Calculated properties

| compound | space group | case | method | remark | result | experiment |
|---|---|---|---|---|---|---|
| Be2Si | Fm-3m, cubic | - | PBEsol | without LO-TO splitting | highest Γ-point phonon frequency 461 cm⁻¹ | - |
| Pb4SSe2Te | P2/m, monoclinic | +1.6% isotropic strain within the (001) plane | r2SCAN | - | lowest optical phonon frequency at Γ (imaginary shown as negative) -62.65 cm⁻¹ | - |
| Ag5AuCu2 | I4/mmm, tetragonal | - | r2SCAN+SOC | - | mean atomic volume 15.9 Å3/atom | - |
| Mg2CdO3 | P-3m1 | -0.8% biaxial strain in the (10-10) plane | vdW-DF-cx | - | theoretical bandgap 2.15 eV | - |
| VIr7 | Fm-3m, cubic | - | PBEsol | - | bulk modulus 371 GPa | - |
| Ti5Ga | Cmmm, orthorhombic | +3% axial strain along [001] at fixed cross-section | SevenNet-0 (machine-learned potential) | doubtful: it relaxed to a cell whose proportions differ from the given one's by over 8% | lowest optical phonon frequency at Γ (imaginary shown as negative) 74.86 cm⁻¹ | - |
| 1T-hafnium disulfide | P-3m1, trigonal | at 4.5 gigapascals | r2SCAN+D3(BJ) | - | theoretical bandgap 0.89 eV | HfS2 (P-3m1) at ambient pressure: band gap = 2.0 eV (indirect) |
| Ru2PtNi | Pmm2, orthorhombic | - | r2SCAN | - | electron-phonon coupling strength λ 0.397; electronic mean free path at T = 300 K 5.660 nm | - |
| CdPbO3 | R-3 | - | SevenNet-0 (machine-learned potential) | - | lowest optical phonon frequency at Γ (imaginary shown as negative) 79.47 cm⁻¹ | - |
| TiSiC2 | P3m1, trigonal | - | DD-r2SCANH | - | theoretical bandgap 1.56 eV | - |
| BeCdSn2Bi4 | I-4, tetragonal | - | PET-OMAD-S (machine-learned potential) | - | Hill shear modulus 13.98 GPa; Hill Young's modulus E_H 37.49 GPa; C11 50.13 GPa; C12 32.83 GPa; C13 33.75 GPa; C33 53.06 GPa | - |
| MgLaNi2As2 | P-3m1, trigonal | - | r2SCAN | - | mean atomic volume 17.3 Å3/atom | - |
| YPdZnGe2 | I-4m2, tetragonal | - | PBEsol | - | bulk modulus 111 GPa | - |
| SbB3As4 | P-4m2, tetragonal | - | PBEsol | - | crystallographic density D_x 5.558 g/cc; average distance from each atom to its closest neighbor 2.172 Å; unit-cell parameter a 3.293 Å; lattice constant c 12.51 Å; average distance from the Sb site to its 4 nearest neighbors 3.093 Å | - |
| MgPb3SnS5 | R3m, rhombohedral | - | r2SCAN+SOC | doubtful: it includes the strain energy of another functional's geometry | ΔH_f -0.71 eV atom⁻¹ | - |
| InGa3Al4As8 | R3m, rhombohedral | - | MACE-MPA-0 (machine-learned potential) | - | ΔH_f -0.39 eV atom⁻¹ | - |
| LaCu4In | F-43m, cubic | +2% biaxial strain in (001), no Poisson relaxation | PET-OMat-S (machine-learned potential) | without LO-TO splitting | highest Γ-point phonon frequency 192 cm⁻¹ | - |
| Sn2S3Se | P-1 | +1.6% biaxial strain in the (100) plane | rVV10 | - | theoretical lowest direct bandgap 0.437 eV | - |
| ordered AlP0.5As0.5 | P-4m2, tetragonal | -1.2% uniaxial strain parallel to [001] | optPBE-vdW | - | E_strained − E_unstrained 0.802 meV atom⁻¹; σ (uniaxial, tension positive) -0.930 GPa | - |
| YRhP | P-62m, hexagonal | - | optB88-vdW | - | density of states within about 0.2 eV of the Fermi energy 0.724 states/eV per atom | - |
| LuTaSe4 | P2/c, monoclinic | -1% uniaxial strain parallel to [010] | DD-RSH-CAM | - | theoretical lowest direct bandgap 1.225 eV | - |
| ordered GeS0.2Se0.8 | I4/mmm, tetragonal | - | MACE-MPA-0 (machine-learned potential) | - | Hill shear modulus 32.40 GPa; Hill Young's modulus E_H 82.68 GPa; C11 105.2 GPa; C12 68.08 GPa; C13 14.35 GPa; C33 150.0 GPa | - |
| BaPtAu4 | Cmmm, orthorhombic | - | r2SCAN+D3(BJ)-ATM | - | density of states within about 0.4 eV of the Fermi energy 0.283 states/eV per atom; mixing enthalpy with respect to P6/mmm BaPt5 and P6/mmm BaAu5 -42.96 meV atom⁻¹ | - |
| scandium oxyorthosilicate | I41/amd, tetragonal | - | PBEsol | - | bulk modulus 173 GPa | - |
| alpha-boron | - | +1.5% uniaxial strain parallel to [11-20] | PBEsol | - | lowest optical phonon frequency at Γ (imaginary shown as negative) 488.1 cm⁻¹; ε_∞ (isotropic average) 9.503; static refractive index n(0) averaged over directions 3.083 | unstrained B (beta-rhombohedral, R-3m): electronic permittivity = 8.4 (polycrystal, short-wavelength side of the 21 um absorption band); unstrained B (β-rhombohedral, R-3m): refractive index = 3.3 (at 500 nm) |
| BeZn2CdTe4 | P-42m, tetragonal | - | MGGAC | - | orientationally averaged effective hole mass (harmonic average) 0.349 mₑ | - |
| 3R-LaCuO2 | - | +2.4% isotropic strain within the (0001) plane | r2SCAN | - | E_strained − E_unstrained 10.75 meV atom⁻¹; mean in-plane normal stress in the tension-positive convention 3.863 GPa | - |
| Ti2PdFeZn2In2 | P-4m2, tetragonal | - | PBEsol | - | mean atomic volume 15.4 Å3/atom | - |
| Ti5Al | Cmmm | - | r2SCAN+SOC | - | density of states within about 0.4 eV of the Fermi energy 1.180 states/eV per atom | - |
| Ti3Ga | P63/mmc, hexagonal | constrained to the Ti3Sn lattice | HSE12s | - | density of states within about 0.2 eV of the Fermi energy 0.485 states/eV per atom | - |
| BaZnAl3 | I-4m2, tetragonal | - | LDA | - | density of states within about 0.2 eV of the Fermi energy 0.325 states/eV per atom | - |
| RuCu5 | R32, rhombohedral | - | PBEsol | - | intrinsic resistivity at 300 K 21.5 μΩ·cm | - |